Y<sub>2</sub>Pd (I4/mmm) (without spin polarization) was studied in r2SCAN, where its cell volume per atom equals 26.0 Å^3/atom. Within r2SCAN+rVV10, the (010) surface of Zr6VBr11 (P-1) is found to have a specific surface energy of 0.15 J/m2. Within HSE06, RaGeSi₅N₈ (Cm, monoclinic) is found to have a theoretical minimum direct energy gap of 4.92 eV, a theoretical band gap with SOC of 4.68 eV, a crystallographic density D<sub>x</sub> of 4.93 g/cm³ and a signed distance to the hull of all other phases (positive above) of 19 meV/atom. Within r2SCAN+rVV10, a (010)-oriented surface of IrPS (Pca2<sub>1</sub>) is found to have an ionization potential of 5.72 eV. Nb<sub>9</sub>Se<sub>2</sub>S<sub>2</sub> (C2/m) was studied in r2SCAN, where its formation enthalpy equals -0.64 eV atom⁻¹. Within the study of adsorption in HSE06 (starting from r2SCAN's structures), a (110)-oriented surface of MgNi<sub>5</sub>P<sub>2</sub> (Immm) is found to have an E<sub>ads</sub> of OH (HSE06) of -1.03 eV, a Cl adsorption energy (HSE06) of -1.79 eV and a HSE06 adsorption energy of Cl relative to that of OH of -0.76 eV. Sc<sub>2</sub>Ge<sub>2</sub>O<sub>7</sub> (Fd-3m) was studied in r2SCAN, where its K<sub>0</sub> equals 235 GPa. A (0001)-oriented surface of Ga<sub>2</sub>ZrSe<sub>4</sub> (P3m1) was studied in r2SCAN, where its specific surface energy equals 0.03 J/m2. NaBiMo<sub>2</sub>O<sub>8</sub> (I-4) was studied in r2SCAN+rVV10, where its modulus of rigidity equals 36 GPa and its Young modulus equals 94 GPa. MnN (F-43m) was studied in r2SCAN, where its net magnetization equals 0.00 μB/atom. A (001)-oriented surface of ordered TiGe<sub>0.5</sub>Si<sub>1.5</sub> (Amm2) was studied in r2SCAN (remark: on the Si side of (001), next to Ti), where its H<sub>2</sub> dissociation barrier relative to the adsorbed molecule at the r2SCAN level equals 0.63 eV, its r2SCAN activation energy for H<sub>2</sub> dissociation from the gas phase equals 0.57 eV and its r2SCAN transition-state energy for H<sub>2</sub> dissociation equals 0.57 eV. Within r2SCAN, the (321) surface of AgNi4O8 (I4/m) is found to have a specific surface energy of 1.40 J/m2.